## monoclinic HfZr₂Se₃Te₂S in Cm
r2SCAN+D3(BJ) results
E_mix (ref. HfZr₂Se₃Te₃ and HfZr₂Se₃S₃, both Cm): 9.183 meV/atom